First-principles data

When an interface-adjacent O vacancy in the SiO2/4H-SiC(1-100) heterostructure (0.4 Å deep in the a-SiO2 layer measured from interface 1, bonded to 2 Si) is calculated with TASK (remark: one site in one model; one charge is only metastable; the same calculation in HSE06 missed its lab check), the thermodynamic charge-state transition energy (+2/0) measured from the valence band top of 4H-SiC is -0.10 eV and the thermodynamic charge-state transition energy (+1/0) measured from the valence band top of 4H-SiC is -0.29 eV.